DFT results

| formula | space group | case | theory | reduction limit against Ca [V] | capacity for Ca of the first step of reduction [mAh/g] | oxidation limit against Ca [V] | capacity for Ca of the first step of oxidation [mAh/g] |
|---|---|---|---|---|---|---|---|
| CaHf2N4Zr | P21/m, #11 | metal: Ca | r2SCAN | 0.00 | 0 | 0.98 | 49 |